When TiFeCo2 (P4/mmm) is calculated with DFT-r2SCAN, the permittivity at 633 nm (ε1) is 9.5 and the permittivity at 633 nm (ε2) is 29.
We ran DFT-r2SCAN on Sc4CN (P2/m) and found that its permittivity at 633 nm (ε1) is 2.4 and its permittivity at 633 nm (ε2) is 4.7.
When BaLa3Au4 (Pm) is calculated with DFT-r2SCAN, the permittivity at 633 nm (ε1) is -7.0 and the permittivity at 633 nm (ε2) is 12.
When V3Cr2Fe (P4/mmm) is calculated with DFT-r2SCAN, the permittivity at 633 nm (ε1) is 9.4 and the permittivity at 633 nm (ε2) is 25.
We ran DFT-r2SCAN on LaNiAl (Pnma, #62) and found that its permittivity at 633 nm (ε1) is -0.75 and its permittivity at 633 nm (ε2) is 21.
When Sr2ZnGe3 (P6_3/mmc, #194) is calculated with DFT-r2SCAN, the permittivity at 633 nm (ε1) is 15 and the permittivity at 633 nm (ε2) is 19.
We ran DFT-r2SCAN on MnPtGe (P-6m2, #187) and found that its permittivity at 633 nm (ε1) is 4.2 and its permittivity at 633 nm (ε2) is 19.
When Mg3AuGa (C2/m, #12) is calculated with DFT-r2SCAN, the permittivity at 633 nm (ε1) is -12 and the permittivity at 633 nm (ε2) is 20.
We ran DFT-r2SCAN on Li4MgPt2In (P-4m2) and found that its permittivity at 633 nm (ε1) is -15 and its permittivity at 633 nm (ε2) is 9.6.
We ran DFT-r2SCAN on Au5InSi (P4/mmm, #123) and found that its permittivity at 633 nm (ε1) is -16 and its permittivity at 633 nm (ε2) is 14.
When VNi (Pmma) is calculated with DFT-r2SCAN, the permittivity at 633 nm (ε1) is 6.6 and the permittivity at 633 nm (ε2) is 32.
When CrSb2F (I4/mmm) is calculated with DFT-r2SCAN, the permittivity at 633 nm (ε1) is -2.2 and the permittivity at 633 nm (ε2) is 26.
When SrAg2Zn2 (I4/mmm, #139) is calculated with DFT-r2SCAN, the permittivity at 633 nm (ε1) is -18 and the permittivity at 633 nm (ε2) is 12.
We ran DFT-r2SCAN on CaNiGe3 (Cmmm) and found that its permittivity at 633 nm (ε1) is 3.0 and its permittivity at 633 nm (ε2) is 14.
When SrSnSe2F (P4/nmm, #129) is calculated with DFT-r2SCAN, the permittivity at 633 nm (ε1) is 2.7 and the permittivity at 633 nm (ε2) is 2.2.
We ran DFT-r2SCAN on Pd6AlSn2 (P-62m, #189) and found that its permittivity at 633 nm (ε1) is 5.7 and its permittivity at 633 nm (ε2) is 21.
We ran DFT-r2SCAN on ScPdP (P21/m) and found that its permittivity at 633 nm (ε1) is 16 and its permittivity at 633 nm (ε2) is 17.
When CaLa2Bi3 (Immm, #71) is calculated with r2SCAN+rVV10, the permittivity at 633 nm (ε1) is 5.1 and the permittivity at 633 nm (ε2) is 7.5.
We ran DFT-r2SCAN on Ca3Ni2Zn9 (Immm) and found that its permittivity at 633 nm (ε1) is -9.8 and its permittivity at 633 nm (ε2) is 16.
We ran DFT-r2SCAN on ScZr2ZnN (P4/mmm, #123) and found that its permittivity at 633 nm (ε1) is 9.3 and its permittivity at 633 nm (ε2) is 20.
When TiNi6Zn5 (P2/m, #10) is calculated with DFT-r2SCAN, the permittivity at 633 nm (ε1) is -3.6 and the permittivity at 633 nm (ε2) is 27.
When La3RuC4 (C2/m, #12) is calculated with DFT-r2SCAN, the permittivity at 633 nm (ε1) is -1.9 and the permittivity at 633 nm (ε2) is 14.
We ran DFT-r2SCAN on Co4PdS8 (C2/m, #12) and found that its permittivity at 633 nm (ε1) is 6.1 and its permittivity at 633 nm (ε2) is 15.
We ran DFT-r2SCAN on SrZn2Al (Cmcm, #63) and found that its permittivity at 633 nm (ε1) is -1.6 and its permittivity at 633 nm (ε2) is 18.